Simulation summary

r2SCAN+U shifted to the HSE06 gap predicts that Cr₂TiO₅ (C2/c, no. 15) has a RI at 589 nm (12° from the c axis) of 2.33, a real part of the refractive index for E ∥ b at 589 nm of 2.45 and a refractive index at 589 nm for light polarized at 34° to a of 2.51.